Simulation summary

compound  system  theory  remark  result
atomic boron overlayer on the tungsten (110) surface  A = 1.14 nm²  rev-vdW-DF2  -  mean formation energy per adsorbate (0.9 per nm², against BH3(g) and H2(g)) -1.21 eV; mean formation energy per adsorbate (5.3 per nm², against BH3(g) and H2(g)) -1.57 eV; mean formation energy per adsorbate (7.9 per nm², against BH3(g) and H2(g)) -1.57 eV; mean formation energy per adsorbate (14.9 per nm², against BH3(g) and H2(g)) -1.48 eV; mean formation energy per adsorbate (16.7 per nm², against BH3(g) and H2(g)) -1.46 eV; mean formation energy per adsorbate (23.7 per nm², against BH3(g) and H2(g)) -1.44 eV
Al-terminated RuAl(100) with an adlayer of H atoms  A = 1.07 nm²  RPBE//rev-vdW-DF2  not checked against measurements  mean formation energy per adsorbate (0.9 per nm², against H2(g)) -0.16 eV; mean formation energy per adsorbate (13.0 per nm², against H2(g)) -0.11 eV; mean formation energy per adsorbate (16.7 per nm², against H2(g)) -0.11 eV; mean formation energy per adsorbate (20.5 per nm², against H2(g)) -0.11 eV; mean formation energy per adsorbate (22.3 per nm², against H2(g)) -0.10 eV; mean formation energy per adsorbate (23.3 per nm², against H2(g)) -0.07 eV
CH$_{2}$CHCH$_{2}$ overlayer on CoSi(100) with both Co and Si exposed  A = 1.17 nm²  rev-vdW-DF2  not checked against measurements  mean formation energy per adsorbate (0.9 per nm², against CH4(g) and H2(g)) 1.83 eV; mean formation energy per adsorbate (1.7 per nm², against CH4(g) and H2(g)) 1.86 eV; mean formation energy per adsorbate (2.6 per nm², against CH4(g) and H2(g)) 1.92 eV; mean formation energy per adsorbate (3.4 per nm², against CH4(g) and H2(g)) 1.96 eV; mean formation energy per adsorbate (4.3 per nm², against CH4(g) and H2(g)) 2.14 eV; mean formation energy per adsorbate (5.1 per nm², against CH4(g) and H2(g)) 2.42 eV
an adlayer of EtCp on Rh(211)  1.78 nm² cell  rev-vdW-DF2  not checked against measurements; at best metastable in rev-vdW-DF2; a forced packing, past saturation  mean formation energy per adsorbate (4.5 per nm², against CH4(g) and H2(g)) 6.25 eV